DFT results

Within LDA, Ba-doped SrTiO3 perovskite (3 Ba replacing Sr per 4 f.u.) (lowest arrangement found, (001) film at +3% biaxial strain, space group Pmm2, pseudocubic axes a ≤ b, single domain at 0 K and fixed strain) (remark: the same calculation in r2SCAN+rVV10 missed its lab check; for one orientation of the dopants; the cell is polar, so this may be a frozen ferroelectric's response; omits the quantum motion that keeps real SrTiO3 non-polar) is found to have an orientationally averaged static dielectric constant of 45.8, a static relative permittivity along the film normal of 64.3, a static relative permittivity along the a axis of 36.6, a static dielectric constant along b of 36.6 and a static εr along c of 64.3.
Within r²SCAN+rVV10, polar o-Hf0.5Zr0.5O2 with 6.25% of the cations replaced by Sr and 3.12% of the O sites left vacant as compensation (σ = 0, single SQS configuration, Hf15Zr15Sr2O62) is found to have an average clamped static dielectric constant of 23.2, a long-axis (a) static dielectric constant, strain-clamped of 20.8, a κ along b (static, fixed strain) of 23.4 and an εcc(0) at fixed strain, c being the polar axis of 25.5.
tetragonal (P42/nmc) HfO2 with Gd on 6.25% of the cation sites and compensating vacancies on 1.56% of the O sites (clamped to the polar phase's (111) plane at -2% biaxial strain, in its own lowest orientation, one quasi-random Hf30Gd2O63 cell) was studied in r²SCAN (remark: the same calculation in r2SCAN+rVV10 missed its lab check; the tetragonal cell is distorted, and is tetragonal only on average; linear only in small fields), where its average clamped static dielectric constant equals 26.6, its static permittivity normal to the film at fixed strain, with its fourfold axis at about 55° to the film's normal equals 22.4, its smallest principal static relative permittivity, strain-clamped equals 18.0, its intermediate principal static dielectric constant (strain-clamped) equals 24.9 and its ε_max^S (static, largest principal value) equals 37.0.
Within r²SCAN+rVV10, polar o-HfO2 with 3.12% of the cations replaced by Ba and 1.56% of the O sites left vacant as compensation ((001) thin film under 0% biaxial strain, one quasirandom Hf31BaO63 supercell) (remark: not checked against measurements) is found to have an average clamped static dielectric constant of 21.2, an out-of-plane static relative permittivity of the film, strain-clamped of 22.2, a ⟨ε∞⟩ of 4.71, a long-axis (a) static dielectric constant, strain-clamped of 19.2, a κ along b (static, fixed strain) of 22.3 and an εcc(0) at fixed strain, c being the polar axis of 22.2.
polar orthorhombic (space group No. 29) Hf0.5Zr0.5O2 with Sc on 6.25% of cation sites, compensating V_O on 1.56% and uncompensated V_O on 1.56% of O sites (σ = 0, single SQS configuration, Hf15Zr15Sc2O62) was studied in LDA (remark: not checked against measurements), where its average clamped static dielectric constant equals 22.9, its ⟨ε∞⟩ equals 5.57, its long-axis (a) static dielectric constant, strain-clamped equals 20.1, its κ along b (static, fixed strain) equals 24.2 and its εcc(0) at fixed strain, c being the polar axis equals 24.2.
perovskite SrTiO3 with 1 Zr for Ti in 4 formula units ((111) film at -2% biaxial strain, space group P1, pseudocubic axes a ≤ b ≤ c, single domain at 0 K and fixed strain) was studied in GGA-PBEsol (remark: the same calculation in r2SCAN+rVV10 missed its lab check; a very soft mode makes the permittivity uncertain normal to the film; for one orientation of the dopants; the cell is polar, so this may be a frozen ferroelectric's response; omits the quantum motion that keeps real SrTiO3 non-polar), where its orientationally averaged static dielectric constant equals 238, its static relative permittivity along the film normal equals 287, its static relative permittivity along the a axis equals 219, its static dielectric constant along b equals 441 and its static εr along c equals 54.8.
Within r²SCAN, polar o-Hf0.5Zr0.5O2 with 12.5% of the cations replaced by Sc and 3.12% of the O sites left vacant as compensation ((111) thin film under +2% biaxial strain, one quasirandom Hf14Zr14Sc4O62 supercell) (remark: not checked against measurements; the polar phase is strongly distorted) is found to have an average clamped static dielectric constant of 31.7, an out-of-plane static relative permittivity of the film, strain-clamped of 28.1, a ⟨ε∞⟩ of 4.76, a long-axis (a) static dielectric constant, strain-clamped of 21.2, a κ along b (static, fixed strain) of 30.5 and an εcc(0) at fixed strain, c being the polar axis of 43.3.
Within r²SCAN+rVV10 with PBEsol's Born charges and ε∞, an anatase TiO2 supercell of 8 formula units with 1 Ti replaced by Y and 1 Li added interstitially (most stable ordering identified (P1), optimized at zero stress, undistorted anatase axes labeled so that a ≤ b, single-domain state at 0 K and fixed strain) (remark: this method missed its lab check; functionals give different space groups; the cell is polar, so this may be a frozen ferroelectric's response) is found to have an orientationally averaged static dielectric constant of 45.2, a static relative permittivity along the a axis of 37.3, a static dielectric constant along b of 76.5 and a static εr along c of 21.9.